DFT results

| Crystal | Symmetry | System | Functional | Static permittivity, as AMSET was given it | Polar phonon's effective energy [meV] |
|---|---|---|---|---|---|
| PdSeS | P212121 | temperature: 300, bands: hse06, carriers: electrons, doping: 19 | phonons at Γ and the response to a field (r²SCAN+rVV10) | 14.0 | 15 |
| BiSiTe$_{3}$ | R-3, No. 148 | temperature: 900, bands: hse06, carriers: holes, doping: 19 | phonons at Γ and the response to a field (r²SCAN+rVV10) | 25.0 | 15 |
| PbSb2Te4 | R-3m | temperature: 600, bands: hse06, carriers: holes, doping: 19 | phonons at Γ and the response to a field (r²SCAN+rVV10) | 156.1 | 17 |
| Cu2AuVSe4 | P31 | temperature: 600, bands: hse06, carriers: holes, doping: 19 | phonons at Γ and the response to a field (r²SCAN) | 8.8 | 17 |
| KGaAs$_{4}$ | Pnma, No. 62 | temperature: 900, bands: hse06, carriers: holes, doping: 19 | phonons at Γ and the response to a field (r²SCAN) | 11.4 | 18 |
| AuGaSe$_{2}$ | Ibam, No. 72 | temperature: 600, bands: hse06, carriers: holes, doping: 19 | phonons at Γ and the response to a field (r²SCAN+rVV10) | 9.7 | 30 |
| Cu2TiSe3 | C222 | temperature: 600, bands: hse06, carriers: holes, doping: 19 | phonons at Γ and the response to a field (r²SCAN+rVV10) | 10.4 | 23 |
| BiInSi$_{2}$Te$_{6}$ | R3, No. 146 | temperature: 900, bands: hse06, carriers: electrons, doping: 19 | phonons at Γ and the response to a field (r²SCAN+rVV10) | 21.1 | 15 |
| CdZn$_{2}$Sb$_{3}$ | P2$_{1}$/c, No. 14 | temperature: 600, bands: hse06, carriers: holes, doping: 19 | phonons at Γ and the response to a field (r²SCAN) | 26.5 | 14 |
| Cu$_{2}$AuTaTe$_{4}$ | P-42m, No. 111 | temperature: 900, bands: hse06, carriers: electrons, doping: 19 | phonons at Γ and the response to a field (r²SCAN+rVV10) | 9.7 | 13 |
| Cu$_{2}$TiTe$_{3}$ | Imm2, No. 44 | temperature: 600, bands: hse06, carriers: holes, doping: 19 | phonons at Γ and the response to a field (r²SCAN+rVV10) | 12.1 | 29 |
| chalcopyrite BeSiN$_{2}$ | - | temperature: 300, bands: hse06, carriers: holes, doping: 19 | phonons at Γ and the response to a field (r²SCAN) | 8.3 | 124 |
| ordered Mg$_{0.25}$Hg$_{0.75}$As$_{4}$ | P-1, No. 2 | - | phonons at Γ and the response to a field (r²SCAN) | 21.3 | 8 |
| sulvanite-type Cu$_{3}$TaTe$_{4}$ | - | temperature: 900, bands: hse06, carriers: electrons, doping: 19 | phonons at Γ and the response to a field (r²SCAN+rVV10) | 9.2 | 17 |
| ZnAs$_{2}$Cl$_{2}$ | R-3m, No. 166 | temperature: 900, bands: hse06, carriers: electrons, doping: 19 | phonons at Γ and the response to a field (r²SCAN+D4) | 8.9 | 24 |
| LiCuAsP$_{3}$ | P-1, No. 2 | temperature: 600, bands: hse06, carriers: holes, doping: 19 | phonons at Γ and the response to a field (r²SCAN+rVV10) | 12.8 | 38 |
| ordered Mg$_{0.75}$Cd$_{0.25}$Sb$_{2}$ | C222, No. 21 | - | phonons at Γ and the response to a field (r²SCAN+rVV10) | 18.8 | 16 |
| CdSb-type ZnAs | - | temperature: 300, bands: hse06, carriers: electrons, doping: 19 | phonons at Γ and the response to a field (r²SCAN) | 23.0 | 20 |
| Sr4PtBi2 | I-42d | temperature: 900, bands: hse06, carriers: electrons, doping: 19 | phonons at Γ and the response to a field (r²SCAN+rVV10) | 29.3 | 11 |
| Ag$_{2}$ZnO$_{2}$ | P4$_{1}$2$_{1}$2, No. 92 | temperature: 900, bands: hse06, carriers: electrons, doping: 19 | phonons at Γ and the response to a field (r²SCAN) | 10.7 | 38 |
| ordered W$_{0.75}$Mo$_{0.25}$Te$_{2}$ | P6$_{3}$/mmc, No. 194 | temperature: 900, bands: hse06, carriers: electrons, doping: 19 | phonons at Γ and the response to a field (r²SCAN+rVV10) | 15.5 | 28 |
| ordered KIn$_{0.5}$Ga$_{0.5}$Sn$_{2}$ | Cc, No. 9 | temperature: 900, bands: hse06, carriers: electrons, doping: 19 | phonons at Γ and the response to a field (r²SCAN+rVV10) | 22.0 | 9 |
| PbSn$_{2}$GeTe$_{4}$ | Cm, No. 8 | temperature: 600, bands: hse06, carriers: electrons, doping: 19 | phonons at Γ and the response to a field (r²SCAN+rVV10) | 166.6 | 16 |
| RbSnGe$_{2}$As$_{3}$ | Pnma, No. 62 | temperature: 300, bands: hse06, carriers: holes, doping: 19 | phonons at Γ and the response to a field (r²SCAN) | 11.4 | 13 |
| ordered PbSe$_{0.5}$S$_{0.5}$ | R-3m, No. 166 | temperature: 900, bands: hse06, carriers: electrons, doping: 19 | phonons at Γ and the response to a field (r²SCAN+rVV10) | 206.3 | 23 |
| SrO$_{2}$ | Cmce, No. 64 | temperature: 600, bands: hse06, carriers: electrons, doping: 21 | phonons at Γ and the response to a field (r²SCAN) | 12.3 | 48 |
| Ag$_{2}$ZnSiTe$_{4}$ | I-4, No. 82 | temperature: 600, bands: hse06, carriers: electrons, doping: 19 | phonons at Γ and the response to a field (r²SCAN) | 11.3 | 21 |
| BaSn5S6 | P21 | temperature: 600, bands: hse06, carriers: holes, doping: 19 | phonons at Γ and the response to a field (r²SCAN+rVV10) | 38.2 | 23 |
| CrZr6I12 | R-3 | temperature: 900, bands: hse06, carriers: holes, doping: 19 | phonons at Γ and the response to a field (r²SCAN) | 8.5 | 20 |
| SrNb$_{2}$Se$_{4}$ | Pbcm, No. 57 | temperature: 600, bands: hse06, carriers: holes, doping: 19 | phonons at Γ and the response to a field (r²SCAN) | 14.0 | 19 |
| CuSbTeSe | Pnma, No. 62 | temperature: 600, bands: hse06, carriers: holes, doping: 19 | phonons at Γ and the response to a field (r²SCAN+rVV10) | 24.1 | 14 |
| Te$_{3}$S | P3$_{1}$21, No. 152 | temperature: 300, carriers: electrons, doping: 19 | phonons at Γ and the response to a field (r²SCAN+rVV10) | 23.7 | 13 |